Simulation summary

crystal, method, result
Cu3Au (111)/Al-terminated Nb2AlC (0001) stack, r2SCAN+rVV10, ideal work of separation (W_sep) 3.36 J m-2; work of adhesion (capped at twice the metal surface energy) 3.26 J m-2; Young–Dupré contact angle 0 deg; interfacial distance 2.14 angstrom
cubic PbSe (110)/cubic GaSb (110) interface, r2SCAN+rVV10, separation work 0.917 J m-2; shortest interfacial contact distance 2.50 angstrom; dipole potential step across the interface -0.484 eV